{"formula": "Cu₃ZnV₄O₁₄", "sg": "P1", "xc": "Boltzmann equation in r²SCAN+U", "share of the lattice thermal conductivity that is tunnelling between modes at 300 K by the Boltzmann equation in r2SCAN+U [%]": 38.79, "mean width of the phonons, as a share of their frequency, at 300 K by the Boltzmann equation in r2SCAN+U [%]": 4.89}
{"formula": "9R-BaMnO₃", "sg": "R-3m", "xc": "Boltzmann equation in r²SCAN+U", "share of the lattice thermal conductivity that is tunnelling between modes at 300 K by the Boltzmann equation in r2SCAN+U [%]": 4.96, "mean width of the phonons, as a share of their frequency, at 300 K by the Boltzmann equation in r2SCAN+U [%]": 1.43}
{"formula": "Li₂NiMn₃O₈", "sg": "R-3m", "xc": "Boltzmann equation in r²SCAN+U", "share of the lattice thermal conductivity that is tunnelling between modes at 300 K by the Boltzmann equation in r2SCAN+U [%]": 1.00, "mean width of the phonons, as a share of their frequency, at 300 K by the Boltzmann equation in r2SCAN+U [%]": 0.60}
{"formula": "Na₅Co₃F₁₂", "sg": "P-62m", "xc": "Boltzmann equation in r²SCAN+U", "share of the lattice thermal conductivity that is tunnelling between modes at 300 K by the Boltzmann equation in r2SCAN+U [%]": 30.38, "mean width of the phonons, as a share of their frequency, in r2SCAN+U at 300 K [%]": 6.1}